KBe2BO3F2 in R32, Zn substituting for B, 1 in 4
functional: PBEsol
net spin magnetisation per cell: 1 Bohr magnetons
maximum spin magnetic moment on a single atom: 0.256 Bohr magnetons

beta-Si3N4 in P63/m, No. 176, Ga_Si, 1 in 12
functional: RPBE
remark: doubtful
net spin magnetisation per cell: 0.356 Bohr magnetons
maximum spin magnetic moment on a single atom: 0.066 Bohr magnetons

Al4PSbAs2 in I-4, No. 82, V_As× (site 2 of 2), 32-atom cell
functional: PBEsol
remark: doubtful: the moment doesn't fit the electron count, so bands are partly filled on this k-mesh
net spin magnetisation per cell: 0.849 Bohr magnetons
maximum spin magnetic moment on a single atom: 0.029 Bohr magnetons

Zr3GeO8 in Cmmm, N substituting for O (site 2 of 3), 1 in 16
functional: PBE
net spin magnetisation per cell: 1 Bohr magnetons
maximum spin magnetic moment on a single atom: 0.538 Bohr magnetons

KSn2Cl5 in Fmmm, neutral Cl vacancy (4-fold site), 32-atom cell
functional: PBE
remark: doubtful: the cell's symmetry or starting geometry may have kept it from a lower structure
net spin magnetisation per cell: 1 Bohr magnetons
maximum spin magnetic moment on a single atom: 0.065 Bohr magnetons

ordered AlAs0.2Sb0.8 in R3m, No. 160, Sn_Sb (site 4 of 4), 1 in 16
functional: PBE+D3
remark: doubtful: the moment doesn't fit the electron count, so bands are partly filled on this k-mesh
net spin magnetisation per cell: 0.554 Bohr magnetons
maximum spin magnetic moment on a single atom: 0.170 Bohr magnetons

MgZnSn2O6 in R3, No. 146, Bi_Sn (site 2 of 2), 1 in 8
functional: PBE+D3(BJ)
net spin magnetisation per cell: 0.926 Bohr magnetons
maximum spin magnetic moment on a single atom: 0.138 Bohr magnetons

ordered Ga0.25Al0.75N in P-43m, No. 215, V_Ga×, 32-atom cell
functional: PBEsol
net spin magnetisation per cell: 3 Bohr magnetons
maximum spin magnetic moment on a single atom: 0.420 Bohr magnetons

ordered Ge1.5Si1.5N4 in P-6, No. 174, O_N (next to 3 Ge), 6.25% O
functional: mBJ
remark: doubtful
net spin magnetisation per cell: 0.926 Bohr magnetons

chalcopyrite BeSiAs2 in I-42d, No. 122, Ge_As, 1 in 16
functional: r2SCAN
remark: doubtful
net spin magnetisation per cell: 0.225 Bohr magnetons
maximum spin magnetic moment on a single atom: 0.057 Bohr magnetons

In2Ga2AlP5 in Cm, No. 8, Ru_Ga (site 1 of 2), 1 in 6
functional: r2SCAN0
net spin magnetisation per cell: 1 Bohr magnetons
maximum spin magnetic moment on a single atom: 0.690 Bohr magnetons

MgZn5Se3Te3 in P3m1, neutral H interstitial, 36-atom cell
functional: PBE
remark: doubtful
net spin magnetisation per cell: 0.123 Bohr magnetons
maximum spin magnetic moment on a single atom: 0.021 Bohr magnetons

CrO3 in Ama2, No. 40, Ta_Cr, 12.5% Ta
functional: MS2
net spin magnetisation per cell: 1 Bohr magnetons
maximum spin magnetic moment on a single atom: 0.589 Bohr magnetons

ordered Si0.25Ge0.75O2 in C2, No. 5, Cl_O (site 2 of 4), 12.5% Cl
functional: PBEsol
net spin magnetisation per cell: 1 Bohr magnetons
maximum spin magnetic moment on a single atom: 0.215 Bohr magnetons

ScIn3Al2N6 in P3m1, No. 156, V_In× (site 2 of 3), 36-atom cell
functional: PBEsol
net spin magnetisation per cell: 2.991 Bohr magnetons
maximum spin magnetic moment on a single atom: 0.499 Bohr magnetons

As2S3 in C2/m, No. 12, Sn_As (6-fold site), 1 in 12
functional: LDA
remark: doubtful: the moment doesn't fit the electron count, so bands are partly filled on this k-mesh
net spin magnetisation per cell: 0.666 Bohr magnetons
maximum spin magnetic moment on a single atom: 0.142 Bohr magnetons